Simulation summary

We ran r2SCAN meta-GGA on NbV3Ni8 (space group Immm) and found that its longest Nb–neighbour distance in the first coordination sphere is 2.595 Å.
We ran r2SCAN meta-GGA on AlBN₂ (space group No. 31) and found that its atomic volume is 8 Å³/atom.